adsorbed Ru(CH3CH) on Ru(0001) by RPBE//rev-vdW-DF2 (remark: the same calculation in rev-vdW-DF2 missed its lab check) → formation energy, ΔE_form, using solid Ru, CH4 gas and H2 gas as references 3.08 eV
adsorbed SiCl on Ni(111) by r²SCAN+rVV10//rev-vdW-DF2 (remark: the same calculation in rev-vdW-DF2 missed its lab check) → energy of formation from SiH4(g), HCl(g) and H2(g) -2.20 eV
Cl on O's site in amorphous Ga2O3, at an O site originally bonded to Ga at 1.86 Å, Ga at 1.86 Å, Ga at 1.91 Å, Fermi level at the conduction band minimum, against ½Cl2 and ½O2 by r²SCAN (remark: a learned potential made the glass; not checked against measurements; one site in one model) → formation energy in charge state +1 3.37 eV
Si_ad on Cu(111) by r²SCAN+rVV10//rev-vdW-DF2 (remark: the same calculation in rev-vdW-DF2 missed its lab check) → formation energy referenced to gas-phase SiH4 and H2 0.35 eV
N on O's site in amorphous In-Ga-Zn oxide (In:Ga:Zn = 1:3:2), at an O site originally bonded to Ga at 1.85 Å, Ga at 1.87 Å, Ga at 1.89 Å, Fermi level at the conduction band minimum, against ½N2 and ½O2 by HSE (remark: a learned potential made the glass; not checked against measurements, and a related check on crystals missed; a single hole may be bound too weakly; one site in one model) → formation energy in charge state 0 4.44 eV
c-[CH(SiI2)CHCHCHCH] adsorbed on TaSi2(10-12) with Si termination by optB88-vdW//rev-vdW-DF2 (remark: the same calculation in rev-vdW-DF2 missed its lab check; some starts fell apart, so it may be short-lived) → formation energy (gas-phase reference states: HI, SiH4, CH4, H2) 2.42 eV
NH adsorbed on a (110) molybdenum surface already carrying 12.5 NH per square nanometer, supercell area of 1.12 nm² by RPBE//rev-vdW-DF2 (remark: the same calculation in rev-vdW-DF2 missed its lab check on clean surfaces; the layer rearranges into a higher form than its reference, and a lower one may exist) → formation energy referenced to gas-phase NH3 and H2 0.10 eV, change in adsorbate binding energy from the clean surface (positive = weakened, negative = strengthened) 1.06 eV
H2 molecule at an interstitial site in amorphous InGaZnO with an In:Ga:Zn ratio of 1:3:6, mean for sites next to voids, Fermi energy at the conduction band edge, with respect to gaseous H2 by HSE06 (relaxed in HSE06) (remark: a learned potential made the glass; not checked against measurements) → formation energy of intact H2 in charge state 0 0.14 eV